DFT results

| Formula | Space group | Method | Remark | Result |
|---|---|---|---|---|
| tetragonal Na4O5Se | I4, tetragonal | DFT (PBEsol) | - | lowest optical phonon at the zone centre (negative if imaginary) 137.9 cm⁻¹; mean electronic relative permittivity 2.962; long-wavelength refractive index (mean over directions) 1.721 |
| orthorhombic ordered Sr1.5Ca1.5Zn | Pmmm, orthorhombic | WC | doubtful: it includes the strain energy of another functional's geometry | energy relative to the Pmma order 3.498 meV/atom |
| SmSnO | P4/nmm | WC | - | calculated band gap 0.00 eV |
| monoclinic ordered Ga0.125Al0.875P0.25As0.75 | Pm, monoclinic | OFR2 | - | calculated band gap 1.55 eV |